Simulation summary

| formula | space group | case | theory | remark | result |
|---|---|---|---|---|---|
| the gas-phase dissociative ionization e⁻ + BBrI2 → BBrI⁺ + I + 2 e⁻ | - | - | B2GP-PLYP-D3(BJ)//ωB97X-D3(BJ) | not checked against measurements | thermochemical threshold energy at 0 K 10.23 eV |
| reaction Al(C2H5)3* + ScCp2Cl* → Al(C2H5)3Cl* + ScCp2* on Al/Sc-terminated Al3Sc(111) | - | - | harmonic transition-state theory on optB88-vdW//rev-vdW-DF2 | the same calculation in rev-vdW-DF2 missed its lab check on barriers | log10 of the forward rate constant in s⁻¹ (200 °C, per site at unit coverages) 5.3; log10 of the forward rate constant in s⁻¹ (300 °C, per site at unit coverages) 6.7; log10 of the forward rate constant in s⁻¹ (400 °C, per site at unit coverages) 7.7; log10 of the backward rate constant in s⁻¹ (300 °C, per site at unit coverages) 10.7 |
| self-trapped-hole peroxide state (q = +2) in low-density amorphous InGaZnO4 (ρ = 5.53 g/cm³) | - | within a few Å of an O site at E_V, initially d(O–Ga) = 1.83 Å and d(O–Zn) = 1.90, 1.91 Å, E_F = E_C, vs. pristine film | r²SCAN | a learned potential made the glass; not checked against measurements, and a related check on crystals missed; one site in one model; the holes would rather be in the valence band | formation energy (charge +2) 3.58 eV |
| the gas-phase abstraction Ir(acac)(cod) + OH → Ir(cyclo[CH2CH2CHCHCH2CHCHCH])(acac) + H2O | - | acac: acetylacetonate, cod: 1,5-cyclooctadiene | ωB97M-V//ωB97X-D3(BJ) | this method missed its lab check on activation energies | activation enthalpy at 298 K (from separated reactants, doublet path) -16.3 kJ/mol |
| amorphous In-Ga-Zn oxide (In:Ga:Zn = 4:1:1) | - | O atom (bonded to 3 In and 1 Zn at 1.93 to 2.49 Å), defect-free, quenched sample 4 | HSE06 on r2SCAN geometries | such values missed their lab check; a learned potential made the glass | quadrupole coupling C_Q of ¹⁷O 1.64 MHz |
| halite-type AlN with erbium replacing 41.7% of the host cations | - | σ = 0, single SQS configuration, Al28Er20N48 | HSE06 on r2SCAN+rVV10 geometries | the same calculation in r2SCAN+rVV10 missed its lab check | energy relative to the wurtzite phase 241.6 meV per formula unit |
| HCl adsorption on GaN(0001) with F coverage of three quarters relative to the top Ga atoms | - | molecularly adsorbed at 0.95 per nm² | r2SCAN+rVV10 | the slab has an unscreened polarization field; at best metastable, as a reacted form is lower in r2SCAN+rVV10 | shortest hydrogen bond (Cl-H···F, from the adsorbate's H to the acceptor) 1.95 Å; largest change in Cl-H bond length on adsorption 0.008 Å |
| bare GaAs(110) following chlorine adsorption, 8.9 × 10¹⁴ cm⁻² Cl added | - | removal of one surface atom as AsCl3(g), surface area of 1.35 nm² per cell | rev-vdW-DF2//r2SCAN+rVV10 | not checked against measurements; a rebuilt layer, which a real surface needn't reach; an upper bound | removal energy (at the easiest site found, with any ligands taken from the surface) 3.01 eV |
| Al(CH3CH(CH2)CH3)2(ad) + TiI4(ad) → Al(CH3CH(CH2)CH3)2I(ad) + TiI3(ad) on γ-TiAl(110) (Al-terminated) | - | - | r2SCAN+rVV10//rev-vdW-DF2 | the same calculation in rev-vdW-DF2 missed its lab check; the energy of spin polarization is rev-vdW-DF2's; an adsorbed state has a lower form, perhaps behind a barrier; the program warned about an electronic state; close to its periodic image, so may depend on the cell's size; a lower minimum lies just before the saddle; no saddle was found on the path; the slab's lower magnetic state isn't used; the top lies below the separated reactants or products | energy of the proposed path's top above the separately adsorbed reactants -1.61 eV |
| AlMe3 adsorbed on β-Si3N4(0001) with 6.0 Si-H and 6.0 NH per nm² | - | coverage 0.67 per nm², intact | r2SCAN+rVV10 | - | shortest bond from adsorbate Al to surface N 2.19 Å; largest change in Al-C bond length on adsorption 0.032 Å |
| GaF3(01-12) at its fivefold site | - | reaction Ga(OCH3)2* + F* + CH3OH(g) → Ga(OCH3)3* + HF(g) at a top Ga atom (originally bonded to 5 F), 2.01 nm² cell | ωB97M-V//r2SCAN+rVV10 | not checked against measurements; a state may be metastable | reaction energy of the ligand's uptake 0.50 eV |
| NH2⁻ + Mg(NH2) fragmentation channel in DEA to gaseous Mg(NH2)2 | - | - | PBE0-D3(BJ)//ωB97X-D3(BJ) | not checked against measurements | thermochemical threshold energy at 0 K 2.84 eV |
| amorphous Al2O3 with 7.2 OH/nm² | - | reaction aniline → NHPh* + H* (by N-H scission), A = 1.11 nm² per cell | rev-vdW-DF2//r2SCAN+rVV10 | not checked against measurements; one patch of a glass that a learned potential made; other bonds change too; the slab has a lower form | reaction energy (from the separated reactants to the adsorbed products) -0.62 eV |
| polar o-phase (Pca21) HfO2 (001) film with 4 layers of metal ions and vacuum on both sides | - | polarization along c, 1 OH⁻ adsorbed on the positive surface and 1 H⁺ on the negative surface per 26 Å² cell | r2SCAN+rVV10 | not checked against measurements; sensitive to the arrangement of H | vacuum level at the polarization's positive face minus that at its negative face -0.03 eV |
| reactant complex of the gas-phase reaction HfCp2Cl2 + SiH3OH → Hf(OSiH3)Cp2Cl + HCl | - | singlet; second reactant: a molecular model of a lone silanol, in its smallest model; surface modeled: silica | r2SCAN-D4//ωB97X-D3(BJ) | not checked against measurements | enthalpy at 298 K relative to the separated reactants -27.4 kJ/mol |
| HCOOH adsorbed on Ru(10-15) precovered with 0.6 cymene per nm² | - | 1.69 nm² cell, cymene: p-cymene | r2SCAN+rVV10//rev-vdW-DF2 | the same calculation in rev-vdW-DF2 missed its lab check on clean surfaces; an adsorbed state may be short-lived; the search may have missed a lower arrangement of the layer | adsorption energy (negative if bound) -1.66 eV |
| diamond-cubic germanium | Fd-3m | divacancy (V2) (VGe–VGe), at the measured lattice, charge -1, spin 1/2, about Cs symmetry, nucleus: Ge with 3 Ge at 2.48 to 2.50 Å, with the most spin, mean of 2 alike | HSE06 | this charge is never the stable one; may be spin-contaminated; the isotropic part lacks core polarization | principal ⁷³Ge hyperfine value (smallest in size) -168 MHz; principal ⁷³Ge hyperfine value (middle in size) -169 MHz; principal ⁷³Ge hyperfine value (largest in size) -196 MHz |
| CH2CO* dissociation to CHCO* + H* at the (110) surface of tungsten | - | - | rev-vdW-DF2 | - | C-H distance in the transition state (breaking bond) 1.42 Å; magnitude of the transition state's imaginary frequency (rigid slab) 693 cm-1; net Bader charge on the adsorbate in the transition state -1.46 e; zero-point correction to the forward barrier -0.15 eV |
| silanol-terminated SiO2 (α-cristobalite, (101) face) with 4.9 single ≡Si–OH sites per nm² | - | C atom (in C12H15Hf; bonded to 3 H and C; one of 2 alike) of the adsorbed product of the step O-Hf(MeCp)2(OMe)* → O-HfH(MeCp)2* + H2C=O (earlier: Hf(MeCp)2Me(OMe) binds at O-H and loses Me as CH4), coverage = 0.61/nm2 | PBEsol ΔSCF on r2SCAN+rVV10 geometries | its lab check passed, but had no case like this; the product may have lower forms | core-level C 1s binding energy (from the vacuum level of the adsorbate-free surface, calibrated to one measured line) 290.58 eV |
| N2H4/Si(100)-(2×1)-H (one H bonded to each dimer atom) | - | molecularly adsorbed at 0.85 per nm² | r2SCAN+rVV10 | - | net Bader charge on the adsorbate 0.00 e; vacuum level shift on adsorption -0.15 eV |
| electron-induced dipolar dissociation (DD) of an isolated PtBr molecule into Pt⁺ and Br⁻ | - | - | B2GP-PLYP-D3(BJ)//ωB97X-D3(BJ) | not checked against measurements | thermochemical threshold energy at 0 K 8.55 eV |
| electron-attachment-induced fragmentation of vapor-phase AlH(NH2)2 into Al(NH2)2⁻ and neutral H | - | - | ωB97M-V//ωB97X-D3(BJ) | not checked against measurements | thermochemical threshold energy at 0 K 2.70 eV |
| CHCCH* dissociation to CHCC* + H* at the (321) surface of molybdenum | - | - | rev-vdW-DF2 | not checked against measurements | reaction energy (each species adsorbed separately) -0.49 eV |
| gas-phase conversion of Rh(CH2CHCH2)3 to Rh(CH2CHCH2)2(SiCl3) via silylation by SiHCl3 with release of CH3CHCH2 | - | - | transition-state theory with Eckart tunneling on ωB97M-V//ωB97X-D3(BJ) | not checked against measurements | log10 of the reaction probability per collision (100 °C, high-pressure limit) -9.4; log10 of the reaction probability per collision (200 °C, high-pressure limit) -8.7; log10 of the reaction probability per collision (300 °C, high-pressure limit) -8.2; log10 of the reaction probability per collision (400 °C, high-pressure limit) -7.9 |
| gaseous MoCpH⁻ | - | anion of: (cyclopentadienyl)hydridomolybdenum | ωB97M-V//ωB97X-D3(BJ) | - | ground-state spin multiplicity 6 |
| the aqueous cleavage of the Si-O bond of Si(CH(CH3)2)(OH)2-OSiH3 (a cluster model of a low-k film or a silane's monolayer) by OH⁻ | - | 3 further explicit waters, etchant at 1 mol/L, associative path | PBE0-D3(BJ)/SMD//B3LYP-D4 | this method missed its lab check | Gibbs energy of the reactant complex relative to the separated reactants (25 °C) -11.1 kJ/mol; Gibbs energy of the first transition state relative to the separated reactants (Si-O forms, 25 °C) 53.3 kJ/mol; Gibbs energy of the intermediate relative to the separated reactants (adduct, 25 °C) 41.7 kJ/mol; Gibbs energy of the second transition state relative to the separated reactants (Si-O breaks, 25 °C) 48.3 kJ/mol; Gibbs energy of the product complex relative to the separated reactants (25 °C) -8.1 kJ/mol |
| gaseous HiPr-amd | - | name: N,N'-diisopropylacetamidine | binary-encounter-Bethe (BEB) theory on Hartree-Fock orbitals with an ωB97M-V threshold | - | peak total electron-impact ionization cross section 24.7 Å² |
| clean Ir(111) surface | - | N atom (bonded to 2 C, and to Ir of the surface) of intact adsorbed pyridine, coverage = 0.98/nm2 | r2SCAN ΔSCF on r2SCAN+rVV10 geometries | its lab check passed, but had no case like this | core-level N 1s binding energy (from the Fermi level, calibrated to one measured line) 397.71 eV |
| magnesium monoxide | Fm-3m | O recoil, 184-atom simulation box at 0 K, 6 bonded Mg neighbours, knock-on along [0.2 -0.44 1] at 26° to the direction towards one of them, Mg atom 4.6 Å forward along the recoil axis and 0.8 Å off it | r2SCAN molecular dynamics | - | farthest excursion of the struck atom (after a recoil of 39.1 eV) 3.58 Å; farthest excursion of the struck atom (after a recoil of 42.8 eV) 3.62 Å |
| amorphous multicomponent oxide with In, Ga and Zn cations in a mole ratio of 2:2:1 | - | Zn atom (neighbours O at 1.91, 1.97, 2.00 and 2.07 Å; nearest metal Ga at 3.11 Å; 2.37 Å from the defect) at interstitial H (charge +1; as a hydroxyl; nearest metals Zn at 2.4 Å, Zn at 2.4 Å, In at 2.7 Å, In at 3.4 Å and Ga at 3.5 Å) | r²SCAN | not checked against measurements; a learned potential made the glass; without the cell's charged background, about 0.2 eV higher per unit of positive charge; with the core hole its sign may differ | initial-state Zn 1s binding-energy shift (relative to its element's mean in the defect-free film) 0.20 eV; initial-state Zn 1s binding-energy shift (relative to the same atom without the defect) 0.30 eV |
| H-occupied O vacancy in amorphous In-Zn oxide with In:Zn = 1:3 | - | site-averaged value | HSE06 (relaxed in HSE06) | a learned potential made the glass; not checked against measurements; the RPA puts such levels lower in energy; some of its traps are shallow in r2SCAN, and may ionise in a larger cell | transition level below conduction band (+1/-1) -1.00 eV; transition level below conduction band (+1/-1, after any downhill hop at each charge) -1.06 eV |
| isolated neutral Y–Nb atom pair | - | lowest state found, positive when the dipole vector (− to +) points toward Nb | scalar-relativistic r2SCAN | the basis may hold a barely bound electron too tightly | dipole moment (0.35 Å apart) -1.09 D |